{"formula": "gas-phase ligand-exchange reaction WBr₅ + GeH₄ → WHBr₄ + GeH₃Br", "xc": "ωB97X-D3(BJ)", "W-H bond length in the first product (bond formed by the reaction) [Å]": 1.67, "Mayer bond order of the new W-H bond in the first product": 0.91, "charge on W in the first product from Hirshfeld population analysis [e]": 0.38, "length of the newly formed Ge–Br bond in the second product [Å]": 2.30, "MBO(Ge–Br) for the new bond in the second product": 1.01, "Hirshfeld charge on Ge in the second product [e]": 0.30}